Calculated properties

crystal  system  theory  result
one CH4 molecule on free-standing monolayer h-BN with a triangular nine-atom hole (six B and three N) whose 9 rim atoms each carry one H  bound by physisorption  r2SCAN+rVV10  theoretical band gap at Γ for a periodic sheet of 96 atoms 4.84 eV
one N2 molecule on free-standing pristine hexagonal bilayer SiO2  at the transition state for passing through  HSE06-D3(BJ) on r2SCAN+rVV10 geometries  theoretical band gap at Γ for a periodic sheet of 84 atoms 7.30 eV